A 2D sheet of rhombohedral MoS2 (1 layer) was studied in LDA, where its electron affinity equals 4.38 eV. When MoS2 (P63/mmc) is measured, the electron affinity is 4 eV.